## Al3 In2 Ir1 Sc3 [#189]
r2SCAN meta-GGA results
EFG tensor eigenvalue Vzz for Ir: -11.7 ×10²¹ V/m²
Ir-site field-gradient asymmetry parameter: 0.00

## IrPtZn6 [Pmm2]
r2SCAN meta-GGA results
EFG tensor eigenvalue Vzz for Ir: 4.53 ×10²¹ V/m²
Ir-site field-gradient asymmetry parameter: 0.96
unsigned quadrupole coupling constant (QCC) of Ir: 89.3 MHz
max. NQR freq. (Ir): 51.1 MHz
EFG tensor eigenvalue Vzz for Pt: 6.21 ×10²¹ V/m²
Pt-site field-gradient asymmetry parameter: 0.67